Computed values

Zr2Mo3Ir (#166), [11-20], [1-100] shear strain component = +1.5% / r²SCAN / mean distance to the closest neighbouring atom: 2.759 Å / smallest first-neighbour distance of zirconium: 3.032 Å / longest center-to-vertex distance in the Zr coordination polyhedron: 3.455 Å
CdY2Ag (P4/mmm), +2.4% biaxial strain in the (001) plane, other dimensions held / r²SCAN / mean distance to the closest neighbouring atom: 3.216 Å / smallest first-neighbour distance of silver: 3.193 Å / longest center-to-vertex distance in the Ag coordination polyhedron: 3.193 Å
Ag3CuCl4 (I-42m), +3.6% biaxial strain in the (100) plane, other dimensions held / HSE / mean distance to the closest neighbouring atom: 2.519 Å / smallest first-neighbour distance of silver: 2.680 Å / longest center-to-vertex distance in the Ag coordination polyhedron: 2.690 Å
NaCoO2 (R-3m), on the lattice of NaInO2 / GGA-PBEsol / mean distance to the closest neighbouring atom: 2.212 Å / avg. NN distance at the Co site (6 neighbors): 2.073 Å
ordered Hg0.5Cd0.5Se (#8), fixed HgCdS2 cell / r²SCAN / mean distance to the closest neighbouring atom: 2.549 Å / avg. NN distance at the Se site (4 neighbors): 2.603 Å
IrSbP (#14), +3% biaxial strain in (001), no Poisson relaxation / r²SCAN / mean distance to the closest neighbouring atom: 2.463 Å / smallest first-neighbour distance of phosphorus: 2.383 Å / longest center-to-vertex distance in the P coordination polyhedron: 2.622 Å
Sr2Cu (#225), fixed Sr2Rh cell / GGA-PBEsol / mean distance to the closest neighbouring atom: 3.116 Å / avg. NN distance at the Cu site (8 neighbors): 3.116 Å
HfZrVN3 (#156), fixed HfZrTiN3 cell / r²SCAN / mean distance to the closest neighbouring atom: 2.199 Å / avg. NN distance at the V site (6 neighbors): 2.171 Å
NbPt2 (Immm), +4.5% shear strain between [100] and [001] / r²SCAN / mean distance to the closest neighbouring atom: 2.775 Å / smallest first-neighbour distance of niobium: 2.775 Å / longest center-to-vertex distance in the Nb coordination polyhedron: 2.860 Å
Mg5Cu3 (#65), fixed Mg5Au3 cell / r²SCAN / mean distance to the closest neighbouring atom: 2.813 Å / average distance from the Cu site to its first coordination shell: 2.897 Å
NaGaSe2 (#164), fixed NaAlSe2 cell / r²SCAN / mean distance to the closest neighbouring atom: 2.685 Å / avg. NN distance at the Ga site (6 neighbors): 2.597 Å
Rb2K3AuO2Te (#25), fixed Rb2K3AgO2Te cell / r²SCAN / mean distance to the closest neighbouring atom: 2.597 Å / avg. NN distance at the Au site (2 neighbors): 2.006 Å
RbMg4As3 (#123), fixed RbMg4Sb3 cell / r²SCAN / mean distance to the closest neighbouring atom: 2.900 Å / average distance from the As site to its first coordination shell: 2.782 Å
ZrZnCu4 (#216), fixed ZrAuCu4 cell / r²SCAN / mean distance to the closest neighbouring atom: 2.581 Å / avg. NN distance at the Zn site (16 neighbors): 2.900 Å
CaAgZnAl2 (#44), fixed SrAgZnAl2 cell / GGA-PBEsol / mean distance to the closest neighbouring atom: 2.716 Å / avg. NN distance at the Ca site (16 neighbors): 3.421 Å
ordered CuInS1.5Te0.5 (#5), [100], [010] shear strain component = +3.6% / r²SCAN / mean distance to the closest neighbouring atom: 2.394 Å / smallest first-neighbour distance of copper: 2.309 Å / longest center-to-vertex distance in the Cu coordination polyhedron: 2.602 Å
VS2 (#166), fixed TaS2 cell / rVV10 / mean distance to the closest neighbouring atom: 2.414 Å / avg. NN distance at the V site (6 neighbors): 2.414 Å
Au2SiSe3 (#36), fixed Au2SiS3 cell / HSE06+D3 / mean distance to the closest neighbouring atom: 2.314 Å / average distance from the Se site to its first coordination shell: 2.348 Å
NbTa2Mo (#216), fixed NbW2Mo cell / r²SCAN / mean distance to the closest neighbouring atom: 2.764 Å / avg. NN distance at the Ta site (8 neighbors): 2.764 Å
Ga2NP (R3m), +3% biaxial strain in the (0001) plane, other dimensions held / r²SCAN / mean distance to the closest neighbouring atom: 2.106 Å / smallest first-neighbour distance of phosphorus: 2.286 Å / longest center-to-vertex distance in the P coordination polyhedron: 2.367 Å
LaNi2B2C (I4/mmm), on the lattice of LaIr2B2C / r²SCAN / mean distance to the closest neighbouring atom: 1.960 Å / avg. NN distance at the Ni site (4 neighbors): 2.228 Å
HfSc3Ga4Sb4 (I4mm), on the lattice of HfTi3Ga4Sb4 / r²SCAN / mean distance to the closest neighbouring atom: 2.724 Å / avg. NN distance at the Sc site (9 neighbors): 2.886 Å
ordered Cs0.75Rb1.25Se (#6), fixed Cs3Rb5Te4 cell / HSE / mean distance to the closest neighbouring atom: 3.542 Å / average distance from the Se site to its first coordination shell: 3.758 Å
Ba2ZnO2I2 (#12), fixed Sr2ZnO2I2 cell / r²SCAN / mean distance to the closest neighbouring atom: 2.448 Å
GaAlS2Se (#8), uniaxially strained by +2.4% along [010], zero transverse strain / r²SCAN / mean distance to the closest neighbouring atom: 2.266 Å / smallest first-neighbour distance of sulfur: 2.181 Å / longest center-to-vertex distance in the S coordination polyhedron: 2.333 Å
TiTaNbRh (#216), fixed TiTaMoRh cell / r²SCAN / mean distance to the closest neighbouring atom: 2.727 Å / avg. NN distance at the Nb site (8 neighbors): 2.727 Å
Ru4Al3Sn (#47), fixed Ru4Al3Ge cell / r²SCAN / mean distance to the closest neighbouring atom: 2.542 Å / avg. NN distance at the Sn site (8 neighbors): 2.613 Å
Ru2Pt3 (#166), +2.4% biaxial strain in (0001), no Poisson relaxation / r²SCAN / mean distance to the closest neighbouring atom: 2.715 Å / smallest first-neighbour distance of platinum: 2.788 Å / longest center-to-vertex distance in the Pt coordination polyhedron: 2.874 Å
Pb2Cd2SSe3 (Pm), +3.6% shear strain between [001] and [010] / HSE / mean distance to the closest neighbouring atom: 2.827 Å / smallest first-neighbour distance of selenium: 2.790 Å / longest center-to-vertex distance in the Se coordination polyhedron: 3.091 Å
TaTiN2 (#36), fixed TaWN2 cell / r²SCAN / mean distance to the closest neighbouring atom: 2.194 Å / avg. NN distance at the Ti site (6 neighbors): 2.208 Å
ScZrRuPt (F-43m), +2% biaxial strain in the (001) plane, other dimensions held / r²SCAN / mean distance to the closest neighbouring atom: 2.870 Å / smallest first-neighbour distance of ruthenium: 2.870 Å / longest center-to-vertex distance in the Ru coordination polyhedron: 2.870 Å
L12 CrPd3 (Pm-3m), +4.5% shear strain between [110] and [001] / r²SCAN (remark: not the ground state) / mean distance to the closest neighbouring atom: 2.708 Å / smallest first-neighbour distance of chromium: 2.708 Å / longest center-to-vertex distance in the Cr coordination polyhedron: 2.796 Å